formula & case & method & remark & transition level above valence band of amorphous InGa3Zn2O8 (+1/-1) [eV] \\
\hline
hydrogen interstitial close to the amorphous HfO2/amorphous InGa3Zn2O8 interface & z = 3.8 Å into a-HfO2 (z = 0 at interface 2), nearest bonded atoms 1 O at q = +1 and 3 Hf at q = -1 & TASK & one site in one model; one charge is only metastable; includes a wider rearrangement of the stack; the same calculation in HSE06 missed its lab check & 2.94 \\